First-principles data

compound  case  theory  remark  result
SiBrN(CH3)2 adsorbed on Si-terminated TiSi(210) (axes b < c < a)  -  r2SCAN+rVV10//rev-vdW-DF2  the same calculation in rev-vdW-DF2 missed its lab check  formation energy (against CH4(g), NH3(g), SiH4(g), HBr(g) and H2(g)) -0.48 eV
Ti(N(CH3)2)2(NH)Cl2 adsorbed on N/Ti-terminated TiN(100)  -  r2SCAN+rVV10//rev-vdW-DF2  the same calculation in rev-vdW-DF2 missed its lab check  formation energy (against Ti(s), CH4(g), NH3(g), HCl(g) and H2(g)) -4.17 eV
interstitial hydrogen near the Al2O3/Si(001) heterointerface  7.9 Å into the Si from interface 2, the lower (001) face of Si against Al2O3, bonded to 2 Si at charge +1, bonded to 1 Si at charge -1, Fermi level at the VBM of Si, against H2 molecules  r²SCAN  one site in one model; not checked against measurements  formation energy (charge +1) 1.07 eV; formation energy (charge 0) 1.59 eV; formation energy (charge -1) 2.15 eV
O_i in a-In-Ga-O (In:Ga = 1:2)  at a site where it rests at charge 0 as a peroxide ion, with O bonded to Ga at 1.82 Å, and O bonded to Ga at 1.81 Å, Ga at 2.22 Å, Fermi level at the conduction band minimum, against ½O2  DD-PBE0  a learned potential made the glass; not checked against measurements, and a related check on crystals missed; one site in one model; includes a lasting rearrangement of the glass  formation energy (charge -2) -2.68 eV
Ir(CH3C(O)CC(CH3)O)(CO)2 adsorbed on Ir(111) precovered with 5.0 O per nm²  1.61 nm² cell  r2SCAN+rVV10//rev-vdW-DF2  the same calculation in rev-vdW-DF2 missed its lab check on clean surfaces  formation energy (against Ir(s), CH4(g), H2O(g) and H2(g)) 8.16 eV; change in adsorption energy from the clean surface (positive if weaker) 0.42 eV
SiCl adsorbed on Si/Ti-terminated Ti5Si3(0001)  -  optB88-vdW//rev-vdW-DF2  the same calculation in rev-vdW-DF2 missed its lab check; the program warned about an electronic state  formation energy (against SiH4(g), HCl(g) and H2(g)) -1.76 eV
O_i in a-In-Zn-O (In:Zn = 1:1)  at a site where it rests at charge 0 as a peroxide ion, with O bonded to Zn at 2.04 Å, In at 2.21 Å, Zn at 2.27 Å, and O bonded to Zn at 2.07 Å, In at 2.17 Å, Zn at 2.28 Å, Fermi level at the conduction band minimum, against ½O2  HISS  a learned potential made the glass; not checked against measurements, and a related check on crystals missed; a single hole may be bound too weakly; one site in one model  formation energy (charge -1) -0.12 eV
PF on the (0001) surface of cobalt  -  rev-vdW-DF2  this method missed its lab check  formation energy (against HF(g), PH3(g) and H2(g)) -1.92 eV
Mo((CH3)3CN)2(N(CH3)2) adsorbed on Mo(110)  -  optB88-vdW//rev-vdW-DF2  the same calculation in rev-vdW-DF2 missed its lab check  formation energy (against Mo(s), CH4(g), NH3(g) and H2(g)) 3.99 eV
Cl on O's site in amorphous In-Zn oxide (In:Zn = 1:3)  at an O site originally bonded to Zn at 1.98 Å, Zn at 2.03 Å, Zn at 2.04 Å, In at 2.06 Å, Fermi level at the conduction band minimum, against ½Cl2 and ½O2  HSE06 (relaxed in HSE06)  a learned potential made the glass; not checked against measurements; one site in one model; the ion has left its site, so it's more like an interstitial near a neutral vacancy  formation energy (charge -1) 3.00 eV
CCHC(O)CHC adsorbed on Ru(0001)  -  r2SCAN+rVV10//rev-vdW-DF2  the same calculation in rev-vdW-DF2 missed its lab check  formation energy (against CH4(g), H2O(g) and H2(g)) 5.32 eV
single N-for-O substitution in amorphous-phase In2O3  at an O site originally bonded to In at 2.06 Å, In at 2.13 Å, In at 2.21 Å, In at 2.44 Å, Fermi level at the conduction band minimum, against ½N2 and ½O2  HISS  a learned potential made the glass; not checked against measurements, and a related check on crystals missed; a single hole may be bound too weakly; one site in one model  formation energy (charge 0) 5.05 eV
amorphous indium gallium zinc oxide (In:Ga:Zn = 5:1:6 in atomic ratio) with interstitial oxygen  at a site where it rests at charge 0 as a peroxide ion, with O bonded to Ga at 1.88 Å, In at 2.37 Å, and O bonded to Zn at 2.01 Å, Zn at 2.12 Å, In at 2.36 Å, Fermi level at the conduction band minimum, against ½O2  DD-PBE0  a learned potential made the glass; not checked against measurements, and a related check on crystals missed; a single hole may be bound too weakly; one site in one model; includes a lasting rearrangement of the glass  formation energy (charge -1) 0.02 eV
Ni(cyclo[CCHCHCHCH])(CH2CHCH2) adsorbed on Ni-terminated δ-Ni2Si(100) (axes b < a < c)  -  RPBE//rev-vdW-DF2  the same calculation in rev-vdW-DF2 missed its lab check  formation energy (against Ni(s), CH4(g) and H2(g)) 9.64 eV
amorphous indium gallium zinc oxide (In:Ga:Zn = 2:3:1 in atomic ratio) with interstitial hydrogen  mean over 3 sites with 1 Ga around the site, Fermi level at the conduction band minimum, against ½H2  HSE  a learned potential made the glass; not checked against measurements  formation energy (charge -1, counting only the hydride at -1) 1.23 eV
O_i in a-Ga-Zn-O (Ga:Zn = 5:1)  at a site where it rests at charge 0 as a peroxide ion, with O bonded to Ga at 1.87 Å, and O bonded to Ga at 1.87 Å, Ga at 2.11 Å, Fermi level at the conduction band minimum, against ½O2  r²SCAN  a learned potential made the glass; not checked against measurements, and a related check on crystals missed; one site in one model  formation energy (charge 0) 1.24 eV